Calculated properties

When ZrFe3Ge2 in Pmmn is calculated with r2SCAN, with faces that a learned potential relaxed and DFT didn't, the E_form of a 5 nm particle from MLFF-relaxed slabs not re-relaxed in DFT is -0.066 eV per atom.

We ran r2SCAN, with faces that a learned potential relaxed and DFT didn't on tetragonal LuMn2Ga2C in #123 and found that its E_form of a 5 nm particle from MLFF-relaxed slabs not re-relaxed in DFT is -0.150 eV per atom.

When Ag2NiCrF7 weberite is calculated with r2SCAN+U, with faces that a learned potential relaxed and DFT didn't, the E_form of a 5 nm particle from MLFF-relaxed slabs not re-relaxed in DFT is -2.112 eV per atom.

We ran r2SCAN, with faces that a learned potential relaxed and DFT didn't on Na2AgF4 in P21/c and found that its E_form of a 5 nm particle from MLFF-relaxed slabs not re-relaxed in DFT is -2.230 eV per atom.

We ran r2SCAN, with faces that a learned potential relaxed and DFT didn't on monoclinic Zr2NbC2 in #12 and found that its E_form of a 5 nm particle from MLFF-relaxed slabs not re-relaxed in DFT is -0.448 eV per atom.

When tetragonal Mn2Co5SiB2 in #127 (face: (3 1 1)) is calculated with r2SCAN, with faces that a learned potential relaxed and DFT didn't, the E_form of a 5 nm particle from MLFF-relaxed slabs not re-relaxed in DFT is -0.138 eV per atom.

When stannite-type Cu2HgGeS4 is calculated with r2SCAN+rVV10, with faces that a learned potential relaxed and DFT didn't, the E_form of a 5 nm particle from MLFF-relaxed slabs not re-relaxed in DFT is -0.294 eV per atom.

When tetragonal Ta2Ga in #140 is calculated with r2SCAN, with faces that a learned potential relaxed and DFT didn't, the E_form of a 5 nm particle from MLFF-relaxed slabs not re-relaxed in DFT is 0.052 eV per atom.

When triclinic BiMoO4 in #2 is calculated with r2SCAN, with faces that a learned potential relaxed and DFT didn't, the E_form of a 5 nm particle from MLFF-relaxed slabs not re-relaxed in DFT is -1.702 eV per atom.

We ran r2SCAN+rVV10, with faces that a learned potential relaxed and DFT didn't on tetragonal Ba3GeO5 in #140 and found that its E_form of a 5 nm particle from MLFF-relaxed slabs not re-relaxed in DFT is -2.686 eV per atom.

We ran r2SCAN, with faces that a learned potential relaxed and DFT didn't on L10 FePd in #123 (face: (0 0 1)) and found that its E_form of a 5 nm particle from MLFF-relaxed slabs not re-relaxed in DFT is 0.115 eV per atom.

We ran r2SCAN+rVV10, with faces that a learned potential relaxed and DFT didn't on monoclinic Na5Zr2F13 in #12 and found that its E_form of a 5 nm particle from MLFF-relaxed slabs not re-relaxed in DFT is -3.565 eV per atom.

We ran r2SCAN, with faces that a learned potential relaxed and DFT didn't on monoclinic SrAl2O4 in #4 and found that its E_form of a 5 nm particle from MLFF-relaxed slabs not re-relaxed in DFT is -3.152 eV per atom.

When tetragonal MnNi7As2 in #139 is calculated with r2SCAN, with faces that a learned potential relaxed and DFT didn't, the E_form of a 5 nm particle from MLFF-relaxed slabs not re-relaxed in DFT is -0.016 eV per atom.

We ran r2SCAN, with faces that a learned potential relaxed and DFT didn't on monoclinic Dy3Lu2Se7 in #12 and found that its E_form of a 5 nm particle from MLFF-relaxed slabs not re-relaxed in DFT is -1.962 eV per atom.

We ran r2SCAN+rVV10, with faces that a learned potential relaxed and DFT didn't on NaCl-type SnSb and found that its E_form of a 5 nm particle from MLFF-relaxed slabs not re-relaxed in DFT is 0.122 eV per atom.

We ran r2SCAN+U, with faces that a learned potential relaxed and DFT didn't on beta′-MoO3 and found that its E_form of a 5 nm particle from MLFF-relaxed slabs not re-relaxed in DFT is -1.840 eV per atom.

When alpha-BaCaAlF7 is calculated with r2SCAN+rVV10, with faces that a learned potential relaxed and DFT didn't, the E_form of a 5 nm particle from MLFF-relaxed slabs not re-relaxed in DFT is -4.113 eV per atom.

We ran r2SCAN, with faces that a learned potential relaxed and DFT didn't on tetragonal ZrTaN2 in #123 (face: (0 0 1)) and found that its E_form of a 5 nm particle from MLFF-relaxed slabs not re-relaxed in DFT is -1.249 eV per atom.

We ran r2SCAN, with faces that a learned potential relaxed and DFT didn't on orthorhombic BiInO4 in #65 and found that its E_form of a 5 nm particle from MLFF-relaxed slabs not re-relaxed in DFT is -1.174 eV per atom.

When calcium ferrite-type CaAl2O4 is calculated with r2SCAN, with faces that a learned potential relaxed and DFT didn't, the E_form of a 5 nm particle from MLFF-relaxed slabs not re-relaxed in DFT is -3.169 eV per atom.

When orthorhombic ZrAs2 in #62 is calculated with r2SCAN, with faces that a learned potential relaxed and DFT didn't, the E_form of a 5 nm particle from MLFF-relaxed slabs not re-relaxed in DFT is -0.751 eV per atom.

We ran r2SCAN+rVV10, with faces that a learned potential relaxed and DFT didn't on orthorhombic Y4IrTe3 in #65 and found that its E_form of a 5 nm particle from MLFF-relaxed slabs not re-relaxed in DFT is -1.216 eV per atom.

When tetragonal Pm4HgSe3 in #139 (face: (0 0 1)) is calculated with r2SCAN, with faces that a learned potential relaxed and DFT didn't, the E_form of a 5 nm particle from MLFF-relaxed slabs not re-relaxed in DFT is -1.540 eV per atom.

When orthorhombic TlCu2O2 in #74 is calculated with r2SCAN, with faces that a learned potential relaxed and DFT didn't, the E_form of a 5 nm particle from MLFF-relaxed slabs not re-relaxed in DFT is -0.583 eV per atom.

We ran r2SCAN+rVV10, with faces that a learned potential relaxed and DFT didn't on orthorhombic Zn7P10 in #43 and found that its E_form of a 5 nm particle from MLFF-relaxed slabs not re-relaxed in DFT is -0.113 eV per atom.

When orthorhombic Ti2Sn3 in #64 is calculated with r2SCAN, with faces that a learned potential relaxed and DFT didn't, the E_form of a 5 nm particle from MLFF-relaxed slabs not re-relaxed in DFT is -0.084 eV per atom.

When SmPO4 in P21/c is calculated with r2SCAN, with faces that a learned potential relaxed and DFT didn't, the E_form of a 5 nm particle from MLFF-relaxed slabs not re-relaxed in DFT is -3.182 eV per atom.

We ran r2SCAN, with faces that a learned potential relaxed and DFT didn't on La2YNi in Pnma and found that its E_form of a 5 nm particle from MLFF-relaxed slabs not re-relaxed in DFT is 0.081 eV per atom.

We ran r2SCAN, with faces that a learned potential relaxed and DFT didn't on cubic ScZr6N8 in #225 and found that its E_form of a 5 nm particle from MLFF-relaxed slabs not re-relaxed in DFT is -1.695 eV per atom.

We ran r2SCAN+rVV10, with faces that a learned potential relaxed and DFT didn't on rhombohedral La3YO6 in #148 and found that its E_form of a 5 nm particle from MLFF-relaxed slabs not re-relaxed in DFT is -3.594 eV per atom.

When tetragonal In2BiAs in #115 (face: (0 0 1)) is calculated with r2SCAN+rVV10, with faces that a learned potential relaxed and DFT didn't, the E_form of a 5 nm particle from MLFF-relaxed slabs not re-relaxed in DFT is -0.020 eV per atom.